Simulation summary

We ran RPBE//rev-vdW-DF2 on the Si2Cl6* → 2 SiCl3* reaction on silicon-terminated NiSi2(111) carrying a 5.2 nm⁻² CH2CHCH2 precoverage (slab cell with a surface area of 1.15 nm²) (remark: the layer has a lower arrangement that the search missed; the barrier may be too high, as the path starts above the reactants' lowest state; the surface itself rearranges; the layer rearranges into a higher form than its reference, and a lower one may exist; the search may have missed a lower arrangement of the layer; the barrier may be too low, as DFT didn't follow the whole path) and found that its apparent activation energy relative to the gas-phase reactant is 8.92 eV.
When the reaction Ir(EtCp)(cod)* → Ir(cod)* + (EtCp)* on Ir(211) precovered with 7.7 NH per nm² (1.82 nm² cell, cod: 1,5-cyclooctadiene) is calculated with rev-vdW-DF2 (remark: this method missed its lab check on clean surfaces' barriers; the saddle has no imaginary mode on a rigid slab; any barrier to entering the layer is left out; DFT didn't follow the whole path), the apparent activation energy relative to the gas-phase reactant is 0.11 eV.
When the reaction Al(CH3)3* → Al(CH3)2* + CH3* on Al-terminated Al3Ta(110) precovered with 5.7 I per nm² (1.4 nm² cell) is calculated with r²SCAN+rVV10//rev-vdW-DF2 (remark: the same calculation in rev-vdW-DF2 missed its lab check on clean surfaces' barriers; any barrier to entering the layer is left out; only an estimate, as no saddle converged), the apparent activation energy relative to the gas-phase reactant is -0.29 eV.
We ran optB88-vdW//rev-vdW-DF2 on O2* → 2 O* on CH2CHCH2-precovered Rh(211) (2.8 CH2CHCH2/nm²) (slab cell with a surface area of 1.07 nm²) (remark: the same calculation in rev-vdW-DF2 missed its lab check on clean surfaces' barriers; any barrier to entering the layer is left out) and found that its apparent activation energy relative to the gas-phase reactant is -1.76 eV.
When the reaction chd* → cyclo[CH2CHCHCHCHCH]* + H* on Ru(0001) precovered with 1.3 dmbd per nm² (1.59 nm² cell, chd: 1,3-cyclohexadiene, dmbd: 2,3-dimethylbutadiene) is calculated with RPBE//rev-vdW-DF2 (remark: any barrier to entering the layer is left out), the apparent activation energy relative to the gas-phase reactant is -0.20 eV.
When the surface reaction Mo(C6H6)2(ads) → Mo(C6H6)(ads) + C6H6(ads) on NH-covered Mo(110) (9.1 NH per nm²) (slab cell with a surface area of 1.75 nm²) is calculated with RPBE//rev-vdW-DF2 (remark: the layer has a lower arrangement that the search missed; the barrier may be too high, as the path starts above the reactants' lowest state; the saddle has no imaginary mode on a rigid slab; any barrier to entering the layer is left out; DFT didn't follow the whole path), the apparent activation energy relative to the gas-phase reactant is 2.13 eV.
We ran RPBE//rev-vdW-DF2 on SiBrCl3(ads) → SiBrCl2(ads) + Cl(ads) on C54-TiSi2(131) (Si/Ti termination, a < b < c) and found that its apparent activation energy relative to the gas-phase reactant is 0.16 eV.
When the reaction SiBr3CH3* → SiBr3* + CH3* on Sc/Si-terminated ScSi(010) (axes c < a < b) is calculated with RPBE//rev-vdW-DF2 (remark: it probably has a faster way to split; only an estimate, as no saddle converged; a reactant or product has no intact minimum), the apparent activation energy relative to the gas-phase reactant is -0.83 eV.